1. Sm3(BO3)S3 (P-1): r2SCAN meta-GGA E_form -2.87 eV per atom
2. BeICl (Pna2_1): r2SCAN+rVV10 E_form -1.13 eV per atom
3. monoclinic double perovskite La2MgHfO6: r2SCAN meta-GGA E_form -3.63 eV per atom
4. LiAuNb2O6 (R3): r2SCAN+rVV10 E_form -2.28 eV per atom
5. CuVO3 (R3c): r2SCAN meta-GGA E_form -1.85 eV per atom
6. CdAlSbTe (Pca2_1): r2SCAN meta-GGA E_form -0.41 eV per atom
7. LaCu5P3 (Cmcm): r2SCAN meta-GGA E_form -0.52 eV per atom
8. Y4CS3 (I4/mmm): r2SCAN meta-GGA E_form -1.89 eV per atom